- MoCl2 adsorbed on Cl-precovered Mo(110) with 7.1 Cl atoms per nm², 1.12 nm² cell: rev-vdW-DF2 (remark: the layer rearranges into a higher form than its reference, and a lower one may exist) shortest Mo(adsorbate)–Mo(surface) bond length 2.40 angstrom, shortest interfacial Cl–Mo bond, adsorbate Cl to surface Mo 2.54 angstrom, largest Mo-Cl bond length inside the adsorbate 2.35 angstrom